{"compound": "trigonal indium gallium aluminum phosphide (InGa2Al3P6)", "space_group": "P31m", "method": "GGA-PBE", "remark": "doubtful", "m_e* [m0]": 0.31}
{"compound": "triclinic MoTe4Br", "space_group": "P-1", "system": "2D form, 2 layers", "method": "LAK", "CBM depth below vacuum [eV]": 3.8}
{"compound": "tetragonal Au4Ga2Sn4BiSb", "space_group": "P-42m", "method": "GGA-PBEsol", "theoretical density [g/cm^3]": 10.02, "average distance from each atom to its closest neighbor [Å]": 2.817, "cell parameter a [Å]": 6.601, "unit cell dimension c [Å]": 6.592, "average nearest-neighbor distance around Sb (CN = 10) [Å]": 3.140, "average nearest-neighbor distance around Bi (CN = 10) [Å]": 3.173}
{"compound": "cubic ordered PbTe0.75S0.25", "space_group": "Pm-3m", "method": "MACE-MPA-0 (machine-learned potential)", "highest phonon frequency at q = 0 for the cell used in the calculation [cm^-1]": 79.97}
{"compound": "Cd2STe", "space_group": "P3m1", "system": "(11-20) surface, 4.3 Å film", "method": "GGA-PBEsol", "valence band maximum below the vacuum level [eV]": 5.8}
{"compound": "rhombohedral BaTiO3", "space_group": "R3m", "system": "In substituting for Ti, 25% In", "method": "GGA-PBEsol", "cell parameter a [Å]": 5.744, "unit cell dimension c [Å]": 7.046, "mean distance between the dopant and its 3 nearest neighbours [Å]": 2.151, "lattice volume change on a per-atom basis [%]": 4.414}
{"compound": "Sc2GeSiO7", "space_group": "Cm", "method": "SevenNet-l3i5 (machine-learned potential)", "volume [Å^3/atom]": 12}
{"compound": "monoclinic sodium gold lead germanide (Na2Au2PbGe)", "space_group": "Cm", "system": "(010) surface plane, 9.3 Å film", "method": "GGA-PBE", "work function Φ [eV]": 3.7}
{"compound": "Ta2NbN3", "space_group": "P-6", "method": "GGA-PBEsol", "remark": "doubtful", "electronic density of states near the Fermi level (within about 0.4 eV) [states/eV per atom]": 0.120}
{"compound": "In2Ga2AlAs5", "space_group": "R3m", "method": "GGA-PBE", "remark": "doubtful", "G_Hill [GPa]": 30.22, "Young's modulus (Voigt–Reuss–Hill average) [GPa]": 76.76, "elastic constant C11 [GPa]": 98.50, "elastic constant C12 [GPa]": 37.63, "elastic constant C13 [GPa]": 28.35, "elastic constant C33 [GPa]": 115.0}
{"compound": "FeB-type HfSi", "system": "(010) surface plane, 3.8 Å film", "method": "GGA-PBE", "electronic density of states near the Fermi level (within about 0.2 eV) [states/eV per atom]": 0.613}
{"compound": "BiSbSeTe2", "space_group": "C2/m", "system": "sheet, 1 layer", "method": "HSE06@PBE", "valence band maximum below the vacuum level [eV]": 5.3}
{"compound": "CuPt-ordered In0.5Ga0.5As", "space_group": "R3m", "method": "HSE", "calculated minimum direct energy gap [eV]": 0.443, "measured": "In0.5Ga0.5As (alloy, F-43m): band gap 0.72 eV (polycrystal, 300 K, direct, n = 5e16 to 2.5e18 cm-3, photoconductivity)"}
{"compound": "PdSe2", "space_group": "Pa-3", "system": "(001) surface, 6.3 Å film", "method": "PET-OMat-S (machine-learned potential)", "surface formation energy [J/m2]": 0.2}
{"compound": "cubic cesium rhenium chloride (Cs2ReCl6)", "space_group": "Fm-3m", "system": "point defect Te_{Cl}, 1 in 24", "method": "DFT-LDA", "total spin moment per cell [μ_B]": 10.94, "largest local magnetic moment (spin contribution) [μ_B]": 2.147}
{"compound": "tetragonal ordered Ba0.5Sr0.5Si2", "space_group": "I-4m2", "system": "(100) surface plane, 9.0 Å film", "method": "PET-OMat-S (machine-learned potential)", "surface formation energy [J/m2]": 0.7}
{"compound": "monoclinic zirconium tungsten titanium selenide (Zr2WTiSe8)", "space_group": "P2/m", "method": "vdW-DF-cx", "remark": "doubtful: it includes the strain energy of another functional's geometry", "formation energy per atom [eV/atom]": -1.0}
{"compound": "GaNbS2Se2", "space_group": "Pm", "system": "neutral Ga vacancy, 24-atom cell, from the pure elements", "method": "RPBE", "remark": "doubtful: it includes the strain energy of another functional's geometry", "defect formation energy [eV]": 2.0}
{"compound": "H3AlS3", "space_group": "P212121", "system": "neutral S vacancy (site 1 of 3), 28-atom cell", "method": "GGA-PBE", "average outward relaxation of the first-neighbor shell around the defect [Å]": -1.441, "maximum atomic displacement in the host lattice [Å]": 1.586}
{"compound": "tetragonal ZrSiO4", "space_group": "I-4m2", "system": "(100) surface plane, 7.4 Å film", "method": "r²SCAN", "valence band maximum below the vacuum level [eV]": 6.1}
{"compound": "rhombohedral aluminum oxide (Al2O3)", "space_group": "R3m", "system": "(11-20) surface plane, 9.0 Å film", "method": "GGA-PBEsol", "surface formation energy [J/m2]": 1.6, "measured": "Al2O3 (phase not stated): mean surface energy 0.905 J/m² (polycrystal)"}
{"compound": "trigonal ordered Cd0.5Zn0.5Te", "space_group": "P3m1", "method": "DFT-LDA", "remark": "doubtful: it includes the strain energy of another functional's geometry", "formation energy per atom [eV/atom]": -0.2}
{"compound": "InGaS2", "space_group": "R3m", "system": "sheet, 3 layers", "method": "HSE06@PBE", "calculated minimum direct energy gap [eV]": 1.946}
{"compound": "monoclinic ZrSnS2Se2", "space_group": "Pm", "system": "neutral point defect O_{i}, 24-atom cell, from the pure elements", "method": "SevenNet-l3i5 (machine-learned potential)", "remark": "doubtful: it includes the strain energy of another functional's geometry", "defect formation energy [eV]": -1.2}
{"compound": "cubic ordered Sn0.125Si0.875", "space_group": "P-43m", "system": "point defect B_{Si} (next to 4 Si), 1 in 28", "method": "GGA-PBE", "remark": "doubtful", "energy of substitution [eV]": 0.8}
{"compound": "monoclinic K8Ag2Au2Bi3Sb", "space_group": "Cm", "method": "GGA-PBE", "theoretical density [g/cm^3]": 4.777, "average distance from each atom to its closest neighbor [Å]": 3.197, "cell parameter a [Å]": 15.41, "unit cell dimension b [Å]": 10.76, "unit cell dimension c [Å]": 8.239, "β (conventional cell) [deg]": 121.7}
{"compound": "trigonal ordered Cd0.5Zn0.5Se", "space_group": "P3m1", "system": "(11-20) surface plane, 6.2 Å film", "method": "PBEsol+D3(BJ)", "remark": "doubtful: it includes the strain energy of another functional's geometry", "surface formation energy [J/m2]": 0.5}
{"compound": "NiW intermetallic", "system": "(110)-oriented film, about 9 Å thick, with Pt for the outermost W", "method": "GGA-PBEsol", "work function Φ [eV]": 5.1}
{"compound": "monoclinic ordered Hf0.25Zr0.25Ti0.5O2", "space_group": "Pm", "method": "GGA-PBEsol", "static dielectric constant ε_0": 26}
{"compound": "δ-WN", "system": "(11-20) surface plane, 5.7 Å film", "method": "GGA-PBE", "work function Φ [eV]": 4.4, "measured": "WN (phase not stated): work function 5 eV (capacitor top electrode material)"}
{"compound": "rhombohedral ordered RbO3I0.5Br0.5", "space_group": "R3m", "method": "GGA-PBEsol", "relative permittivity ε_r (electronic contribution, averaged over directions)": 3.322, "direction-averaged n(0)": 1.823, "optical anisotropy Δn (n_e − n_o)": -0.144}
{"compound": "HgTe", "space_group": "P3221", "system": "Cl substituting for Te, under +2.25% of biaxial strain in the (0001) plane, 1 in 12", "method": "GGA-PBEsol", "remark": "doubtful", "energy of substitution [eV]": -0.3}